Computed values

V4Pd3Cu (space group C222)
functional: r²SCAN
density: 8.70 g/cm³
energy above competing phases: 100 meV/atom
cohesive energy: 4.47 eV/atom
states at Fermi level: 0.51 per eV per atom

stannic pyrophosphate (space group R-3)
functional: r²SCAN
density: 3.51 g/cm³
energy above competing phases: 6 meV/atom
cohesive energy: 5.22 eV/atom

potassium bismuth phosphide K18BiP5 (space group P-6m2)
functional: r²SCAN+rVV10
density: 2.06 g/cm³
energy above competing phases: 11 meV/atom
cohesive energy: 1.92 eV/atom

bismuth titanium oxide BiTi2O6 (space group P21212)
functional: r²SCAN+rVV10
density: 6.45 g/cm³
energy above competing phases: 45 meV/atom
cohesive energy: 5.89 eV/atom

intermetallic Ta2MoFe6 (space group R-3m)
functional: GGA-PBEsol
density: 11.98 g/cm³
energy above competing phases: 7 meV/atom
states at Fermi level: 1.24 per eV per atom

barium iron titanium oxide BaFe2TiO6 (space group R3m)
functional: r²SCAN+U
density: 5.51 g/cm³
energy above competing phases: 41 meV/atom

strontium nickel oxide Sr8Ni4O15 (space group P-4m2)
functional: r²SCAN
density: 5.48 g/cm³
energy above competing phases: 33 meV/atom
cohesive energy: 5.06 eV/atom
states at Fermi level: 0.05 per eV per atom

lithium cobalt oxide Li5CoO4 (space group P2/c)
functional: r²SCAN
density: 3.38 g/cm³
energy above competing phases: 90 meV/atom
cohesive energy: 4.20 eV/atom

titanium vanadium oxide TiV3O8 (space group P1)
functional: r²SCAN+U
density: 3.92 g/cm³
energy above competing phases: 23 meV/atom

intermetallic Hf2V5Ni3 (space group P-3m1)
functional: r²SCAN
density: 9.08 g/cm³
energy above competing phases: 132 meV/atom
cohesive energy: 5.14 eV/atom
states at Fermi level: 1.14 per eV per atom

praseodymium europium titanium oxide PrEuTiO4 (space group P4/nmm)
functional: r²SCAN+U
density: 5.26 g/cm³
energy above competing phases: 238 meV/atom
states at Fermi level: 0.82 per eV per atom

magnesium gold indium selenide MgAuInSe2 (space group P3m1)
functional: r²SCAN+rVV10
density: 5.72 g/cm³
energy above competing phases: 178 meV/atom
cohesive energy: 3.42 eV/atom